First-principles data

According to r2SCAN+rVV10, MoF6 adsorbed on bare C54-TiSi2(001) (coverage 0.64 per nm², intact) (remark: not checked against measurements; partly dissociated, with a bond stretched by over 18%; the thin slab distorts; the surface is metastable, as it has a lower form; at best metastable, as a reacted form is lower in r2SCAN+rVV10; a bond of the surface opens) has an adsorption energy (negative if bound) of -3.59 eV. At the LAK on r2SCAN geometries level, a Zn atom (bonded to 4 O at 1.85 to 2.04 Å) in amorphous In-Ga-Zn oxide (In:Ga:Zn = 1:3:2) (defect-free, quenched sample 4) (remark: such values missed their lab check; a learned potential made the glass; the sign means little, as η is near 1) shows a quadrupole coupling C_Q of ⁶⁷Zn of -29.1 MHz. According to scalar-relativistic MP2, a free pair of neutral rubidium and thallium atoms (ΔE = E_pair − ΣE_atom, lowest electronic state identified) (remark: not checked against measurements; lacks spin-orbit coupling, which matters here) has an interaction energy (3 Å apart) of -0.095 eV. According to ωB97M-V//PBE0-D3(BJ), the gas-phase reaction YCl2(NHtBu) → YCl2 + NHtBu (remark: not checked against measurements) has a bond dissociation enthalpy at 298 K of 402.8 kJ/mol, a Gibbs energy of reaction at 298 K and 1 bar of 349 kJ/mol, a Gibbs energy of reaction at 500 K and 1 bar of 310 kJ/mol and a Gibbs energy of reaction at 700 K and 1 bar of 270 kJ/mol. According to RPBE//rev-vdW-DF2, the transfer of one CH3NC(CH3)NCH2 ligand from adsorbed Ir(CH3NC(CH3)NCH2)(CO)2 onto the Al/Ir-terminated IrAl(110) surface to leave adsorbed Ir(CO)2 has an activation barrier from the adsorbed reactant of 0.68 eV. At the DFT-r2SCAN level, an interstitial C atom in rutile germanium dioxide (in the most stable geometry along its diffusion pathway) (remark: not checked against measurements) shows a lowest principal value of the elastic dipole (positive if it expands the crystal) (charge +2, Fermi level at the valence band top) of 13.1 eV, a middle principal value of the elastic dipole (positive if it expands the crystal) (charge +2, Fermi level at the valence band top) of 13.3 eV and a highest principal value of the elastic dipole (positive if it expands the crystal) (charge +2, Fermi level at the valence band top) of 21.5 eV. At the scalar-relativistic LDA level, a free pair of neutral vanadium and lead atoms (lowest state identified, atoms colliding head-on, vs. initial relative kinetic energy) (remark: not checked against measurements) shows a distance of closest approach (at 300 eV) of 0.890 Å, a distance of closest approach (at 1000 eV) of 0.653 Å and a distance of closest approach (at 3000 eV) of 0.4677 Å. At the rev-vdW-DF2 on r2SCAN+rVV10 geometries level, one He atom in amorphous HfAl2O5 (at one cell's bottleneck, in a ring of 4 Al and 4 O atoms, centred 1.26 Å from the nearest atom of the undisturbed glass, closest contact He to Al 1.84 Å) (remark: not checked against measurements; a learned potential made the glass; bonds of the glass change) shows a barrier to permeation (highest point of the easiest path through the glass, relative to the free gas) of 2.25 eV and a barrier to diffusion (highest point of the easiest path through the glass, relative to the lowest site) of 1.94 eV.